Q: What does r2SCAN+U give for monoclinic MgMnGe2O6 [No. 15]?
A: The volume per atom is 11 Å3/atom.

Q: What does DFT (r2SCAN) give for Hf2RhPt [Pmc21]?
A: The ε′(633 nm) is 6.3 and the imaginary part of the dielectric function at 633 nm is 16.

Task: estimate the DFT (r2SCAN) result for orthorhombic Pt4Sb [No. 74].
Answer: Fermi-level density of states g(E_F) in the presence of SOC 0.49 per eV per atom

Task: estimate the r2SCAN+rVV10 result for tetragonal InSbTe2 [No. 123].
Answer: second-order elastic constant C11 77.9 GPa, second-order elastic constant C12 55.9 GPa, second-order elastic constant C13 21.8 GPa, second-order elastic constant C33 118 GPa, second-order elastic constant C44 11.8 GPa and second-order elastic constant C66 48.2 GPa

Q: What does hybrid DFT (HSE06) give for K2Cu3RhF12 [C2]?
A: The computed minimum direct energy gap is 1.63 eV.

Task: estimate the DFT (r2SCAN) result for monoclinic Tl3Np2VS6 [No. 12].
Answer: magnetic moment 0.8 Bohr magnetons per atom

Q: What does DFT (r2SCAN) give for monoclinic Cd(HF)(AsF6)2 [No. 14]?
A: The computed minimum direct energy gap is 5.45 eV.

Q: What does r2SCAN+rVV10 give for trigonal C6H18ClN3O7S [No. 159]?
A: The Pugh's ductility index (B/G) is 2.19, the longitudinal wave velocity is 5.25 km/s, the S-wave velocity V_S is 2.80 km/s, the average acoustic velocity is 3.12 km/s, the Debye temp. is 468 K and the minimum phonon thermal conductivity is 1.5 W/(m·K).

Task: estimate the DFT (r2SCAN) result for monoclinic NdCrO4Cl [No. 12].
Answer: heat of formation -2.5 eV atom⁻¹

Task: estimate the r2SCAN+U result for triclinic SrCuMg(PO4)2 [No. 2].
Answer: mean Bader atomic volume of strontium 16.8 Å^3, mean Bader atomic volume of copper 9.0 Å^3, mean Bader atomic volume of magnesium 5.0 Å^3, mean Bader atomic volume of phosphorus 2.7 Å^3 and mean Bader atomic volume of oxygen 14.3 Å^3

Task: estimate the r2SCAN+U result for tetragonal Li2BaCoO4 [No. 121].
Answer: in-plane electron effective mass m*_ab 4.5 m_e and electron mass parallel to the c-axis 3.5 m_e

Q: What does DFT (r2SCAN) give for tetragonal Ta4Mo3Mn [No. 123]?
A: The ε_2^inter(3 eV) is 19 and the ε_2^inter(5 eV) is 18.

Task: estimate the r2SCAN shifted to the HSE06 gap+SOC result for monoclinic Rb5TlF6 [No. 12].
Answer: direct-transition absorption onset at α = 1 × 10⁴ cm⁻¹ 5.75 eV, computed onset energy in excess of the band gap E_g 0.02 eV, direct-transition absorption onset at α = 10 × 10⁴ cm⁻¹ 5.75 eV, direct absorption coefficient at 589 nm 0.00 per μm and maximum theoretical PV efficiency for a 0.5-micrometer-thick absorber (direct absorption only) 0.0 %

Task: estimate the DFT (r2SCAN) result for monoclinic La8Co2Ni [No. 8].
Answer: volume per atom 30 Å3/atom

Task: estimate the DFT (r2SCAN) result for orthorhombic CaZn4 [No. 63].
Answer: volume per atom 19 Å3/atom

Task: estimate the DFT (r2SCAN) result for hexagonal LiGdSn [No. 186].
Answer: volume per atom 24 Å3/atom

Task: estimate the r2SCAN+U result for orthorhombic Cr2ZrTaO8 [No. 65].
Answer: second-order elastic constant C44 128 GPa, second-order elastic constant C55 84.2 GPa and second-order elastic constant C66 43.6 GPa

Q: What does r2SCAN+rVV10 give for triclinic C10H9I3N2 [No. 2]?
A: The formation energy relative to the convex hull is 220 meV per atom, the cohesive energy is 4.71 eV atom⁻¹, the crystallographic density D_x is 2.71 g/cm^3 and the formation energy per atom including spin-orbit coupling is -0.043 eV atom⁻¹.

Task: estimate the r2SCAN shifted to the HSE06 gap result for cubic K2USnO6 [No. 225].
Answer: long-wavelength refractive index 1.98, optical dielectric constant 3.94, 589 nm refractive index 2.04, Abbe number 25, direct-transition absorption onset at α = 1 × 10⁴ cm⁻¹ 4.47 eV and computed onset energy in excess of the band gap E_g 0.69 eV

Q: What does DFT (r2SCAN) give for Y3Au7Si4 [C2/m]?
A: The nearest-neighbour Au–Si distance is 2.47 Å and the nearest-neighbour Y–Si distance is 3.06 Å.

Task: estimate the r2SCAN+rVV10 shifted to the HSE06 gap result for trigonal Sn2As2Te5 [No. 164].
Answer: computed onset energy in excess of the band gap E_g 0.01 eV, direct-transition absorption onset at α = 10 × 10⁴ cm⁻¹ 0.56 eV, direct absorption coefficient at 589 nm 120 per μm and maximum theoretical PV efficiency for a 0.5-micrometer-thick absorber (direct absorption only) 4.8 %

Task: estimate the DFT (r2SCAN) result for monoclinic V4Rh2Pt3 [No. 12].
Answer: mean atoms-in-molecules (AIM) charge on V 1.11 e, mean atoms-in-molecules (AIM) charge on Rh -0.52 e and mean atoms-in-molecules (AIM) charge on Pt -1.13 e

Q: What does DFT (r2SCAN) give for hexagonal Hf6RhBi2 [No. 189]?
A: The absorption cross section per unit volume of a small sphere in water from 400 to 700 nm is 14 μm²/μm³ and the absorption cross section per unit volume of a small sphere in water from 700 to 1350 nm is 4.2 μm²/μm³.

Q: What does DFT (r2SCAN) give for monoclinic SrPd11Si [No. 12]?
A: The interband ε_2 averaged over 800–2500 nm is 45.